| formula | space group | case | functional | remark | result | measured |
|---|---|---|---|---|---|---|
| Mo2S3Te | P3m1 | neutral Cu_i center, relative to the pure elements, supercell of 24 atoms | PBE+D3(BJ) | - | E_f 1.10 eV | - |
| MoGeSi | I4mm | - | PET-OMat-S (machine-learned potential) | - | bulk modulus B 175 GPa | - |
| zirconium titanate (ZrTiO4) | I-4m2 | - | MACE-MPA-0 (machine-learned potential) | - | ΔE_f -3.33 eV per atom | ZrTiO4 (Pbcn): formation enthalpy = -2024.1 kJ/mol (298 K) |
| CuZnSe2 | R3m | - | PBE | - | DOS within ~0.2 eV of E_F 0.523 states/eV per atom; average Fermi velocity 4.214 10⁵ m/s; VRH shear modulus G 16.43 GPa; E_VRH 44.83 GPa; C11 81.56 GPa; C12 42.72 GPa | - |
| Ag3SnP7 | P21/m | (010) surface, 11.0 Å film | LDA | - | electron affinity χ 5.15 eV | - |
| In2SeS | Cm | sheet, 1 layer | PET-OMAD-S+D3(BJ) (machine-learned potential) | - | cleavage energy 0.48 J/m² | - |
| gold (Au) | - | - | MS2 | - | DOS within ~0.2 eV of E_F 0.281 states/eV per atom; average Fermi velocity 13.54 10⁵ m/s | - |
| L12-ordered Fe3Pt | - | neutral V_Pt center, 32 atoms per supercell | PBEsol | doubtful | total magnetic moment per cell 67.29 μB | - |
| δ-hafnium nitride | - | - | PBEsol | - | DOS within ~0.4 eV of E_F 0.300 states/eV per atom | - |
| In4GaPAs4 | I-4m2 | - | PBEsol | - | cell parameter a 4.217 Å; cell parameter along the c axis 29.82 Å; mass per unit volume 5.383 g/cm³; average nearest-neighbor distance ⟨d_NN⟩ 2.564 Å; smallest interatomic separation 2.496 Å | - |
| W2MoN3 | P3m1 | In substituting for Mo (site 2 of 2), 1 in 8 | SevenNet-0 (machine-learned potential) | - | substitution energy 1.45 eV | - |
| Y3In4AlN8 | C222 | - | PBEsol | - | average volume per atom 12.8 Å3/atom | - |
| PdAuSn8 | - | (010) film, about 12 Å thick (on the ordered crystal's own axes), with In for the outermost Sn | PBEsol | - | average nearest-neighbor distance ⟨d_NN⟩ 2.783 Å; vertical height h between the lowest and highest atoms 8.698 Å; nearest-neighbour separation between a substitutional atom and the host film 2.812 Å | - |
| Ge5Si3 | Cm | neutral Ge vacancy (site 2 of 5), 32-atom cell, Si-rich | r2SCAN | doubtful | E_f 2.78 eV | - |
| Sc3AlGa2N6 | C2/m | - | r2SCAN0 | - | calculated band gap E_g 3.59 eV | - |
| Li3Zn2SbO6(010) surface | C2/m | film thickness 13.4 Å | LDA | - | average nearest-neighbor distance ⟨d_NN⟩ 1.997 Å; geometric slab thickness excluding atomic radii 11.72 Å; smallest interatomic separation 1.905 Å | - |